Computed values

adsorbed CoCl on Co(0001) by rev-vdW-DF2 => shortest adsorbate-surface Co-Co bond length 2.27 angstrom, d_Co–Cl of the adsorbed species 2.09 angstrom
CoI adsorbed on Al/Co-terminated CoAl(110) by rev-vdW-DF2 (remark: the program warned about an electronic state) => shortest adsorbate-surface Co-Co bond length 2.20 angstrom, minimum bond length from adsorbed-species cobalt to surface aluminum 2.54 angstrom, minimum bond length from adsorbed-species iodine to surface cobalt 2.65 angstrom, minimum bond length from adsorbed-species iodine to surface aluminum 3.10 angstrom, d_Co–I of the adsorbed species 3.05 angstrom